the reaction Ru(Me-amd)2(CO)2* → Ru(CH3NC(CH3)NCH2)(Me-amd)(CO)2* + H* on Al-terminated RuAl(100) precovered with 13.6 H per nm², 1.61 nm² cell, Me-amd: N,N'-dimethylacetamidinate
functional: optB88-vdW//rev-vdW-DF2
remark: the same calculation in rev-vdW-DF2 missed its lab check on clean surfaces' barriers
activation barrier relative to the adsorbed reactant: 1.05 eV
apparent activation barrier, referenced to the gas-phase reactant: -2.75 eV

the reaction CH3CH2I* → CH2CH2I* + H* on Ru(0001) precovered with 9.8 CO per nm², 1.02 nm² cell
functional: r2SCAN+rVV10//rev-vdW-DF2
remark: the same calculation in rev-vdW-DF2 missed its lab check on clean surfaces' barriers; only an estimate, as no saddle converged; further bonds break past the saddle
activation barrier relative to the adsorbed reactant: 1.13 eV

elementary step CH<sub>3</sub>CH<sub>2</sub>I* → C<sub>2</sub>H<sub>5</sub>* + I* on I-covered Rh(111) with 5.0 preadsorbed I atoms per nm², lateral cell area: 1.01 nm²
functional: rev-vdW-DF2
remark: this method missed its lab check on clean surfaces' barriers
activation barrier relative to the adsorbed reactant: 0.71 eV
reverse activation energy relative to the separately adsorbed products: 1.05 eV
E<sub>TS</sub>(covered) − E<sub>TS</sub>(clean), both relative to the gas phase: 1.09 eV

reaction MoH2Cp2* → MoHCp2* + H* on Mo(110) precovered with 1.1 (Cp) per nm², lateral cell area: 1.75 nm²
functional: optB88-vdW//rev-vdW-DF2
remark: the same calculation in rev-vdW-DF2 missed its lab check on clean surfaces' barriers; an adsorbate's ring lies on the surface, and has nearly left its metal; it may split as it lands
activation barrier relative to the adsorbed reactant: 0.14 eV

Ir(CH<sub>2</sub>CHCH<sub>2</sub>)(CO)<sub>3</sub>_ads → Ir(CH<sub>2</sub>CHCH<sub>2</sub>)(CO)<sub>2</sub>_ads + CO_ads on the Ir(211) slab (areal density of preadsorbed CO = 7.7 nm⁻²), lateral cell area: 1.82 nm²
functional: optB88-vdW//rev-vdW-DF2
remark: the same calculation in rev-vdW-DF2 missed its lab check on clean surfaces' barriers; an adsorbed state may be short-lived; it may split as it lands
activation barrier relative to the adsorbed reactant: 0.06 eV

elementary step *MoO(OH)Br<sub>2</sub> → *MoO<sub>2</sub>Br<sub>2</sub> + *H on tetragonal-phase MoSi<sub>2</sub>(110) with mixed Mo/Si termination
functional: optB88-vdW//rev-vdW-DF2
remark: the same calculation in rev-vdW-DF2 missed its lab check
activation barrier relative to the adsorbed reactant: 0.88 eV

surface reaction CH<sub>3</sub>OH* → CH<sub>3</sub>O* + H* on aluminum-terminated D023-ZrAl<sub>3</sub>(110)
functional: rev-vdW-DF2
remark: this method missed its lab check
activation barrier relative to the adsorbed reactant: 0.44 eV
apparent activation barrier, referenced to the gas-phase reactant: -0.35 eV

elementary step CH<sub>3</sub>CH<sub>2</sub>CH<sub>2</sub>* + * → CH<sub>3</sub>CHCH<sub>2</sub>* + H* on Ni<sub>2</sub>Al<sub>3</sub>(10-11) with Al termination
functional: r2SCAN+rVV10//rev-vdW-DF2
remark: the same calculation in rev-vdW-DF2 missed its lab check
activation barrier relative to the adsorbed reactant: 1.13 eV